Within r2SCAN, In2Sn2IBr5 (Cm, monoclinic) is found to have a mean electron effective mass of 0.47 m_e. CaCdPH (R-3m, rhombohedral) was studied in PBEsol, where its mean electron effective mass equals 0.49 m_e. Within LDA, RbAuICl (R3m) is found to have a mean electron effective mass of 0.53 m_e. Within LDA, ScCa2BiO6 (R3, rhombohedral) is found to have a mean electron effective mass of 0.94 m_e. CaHgBr2 (R-3m) was studied in MS-PBEl (remark: doubtful: it relaxed to a cell whose proportions differ from the given one's by over 8%), where its mean electron effective mass equals 0.57 m_e. Within PBEsol+D3, Na2SrSnCl6 (R3) (remark: doubtful: it relaxed to a cell whose proportions differ from the given one's by over 8%) is found to have a mean electron effective mass of 1.36 m_e. Within HSE06, YAlF6 (Fm-3m, cubic) is found to have a mean electron effective mass of 0.62 m_e. SrCa3SiGeO8 (C2, monoclinic) was studied in r2SCAN, where its mean electron effective mass equals 0.45 m_e. Within rMS-RPBEl, Rb2PdAsP (P21/m) is found to have a mean electron effective mass of 0.99 m_e. Within TASK, barium fluorozirconate (Fm-3m, cubic) (remark: doubtful) is found to have a mean electron effective mass of 4.42 m_e. Within r2SCAN, Sr3CdC4N8 (R-3m, rhombohedral) (remark: doubtful) is found to have a mean electron effective mass of 0.65 m_e. Sr4Zn3HgAs4 (P1, triclinic) was studied in HSE06, where its mean electron effective mass equals 0.36 m_e.